Task: estimate the DFT (PBEsol) result for ordered Cd0.75Zn0.25S [Cm].
Answer: calculated band gap 1.2 eV